Computed values

Crystal; System; Theory; Bond length from Ce to the ligand's O [Å]; Shortest bond length from Ce to the ligand's OH [Å]; Longest bond length from Ce to the ligand's OH [Å]; Shortest bond length from Ce to water [Å]; Longest bond length from Ce to water [Å]
[Ce(HO₂)₃(H₂O)₄]⁺(aq); "roughly bicapped square antiprismatic, singlet, ligand bound by 3 O and 3 OH, protonated at coordinated O ×3; ligand, in any protonation state: peroxide"; B3LYP-D4/C-PCM with no outer waters; 2.224; 2.542; 2.558; 2.566; 2.594